Calculated properties

Task: estimate the detailed balance with unit sticking on r²SCAN+rVV10//rev-vdW-DF2 result for CH2CHCCH adsorbed on the Mo(321) surface (remark: the same calculation in rev-vdW-DF2 missed its lab check on binding energies).
Answer: log10(k_des/s⁻¹) at 200 °C -38.8, log10(k_des/s⁻¹) at 300 °C -28.7 and log10(k_des/s⁻¹) at 400 °C -21.6

Q: What does detailed balance with unit sticking on rev-vdW-DF2 give for MoI3 on a tetragonal MoSi2(110) surface terminated by both Mo and Si atoms (remark: this method missed its lab check on binding energies)?
A: The log10(k_des/s⁻¹) at 200 °C is -42.2, the log10(k_des/s⁻¹) at 300 °C is -31.6 and the log10(k_des/s⁻¹) at 400 °C is -24.2.

Task: estimate the detailed balance with unit sticking on r²SCAN+rVV10//rev-vdW-DF2 result for SiF2 adsorbed on the Ru(0001) surface (remark: the same calculation in rev-vdW-DF2 missed its lab check on binding energies).
Answer: log10(k_des/s⁻¹) at 200 °C -17.6, log10(k_des/s⁻¹) at 300 °C -11.7 and log10(k_des/s⁻¹) at 400 °C -7.6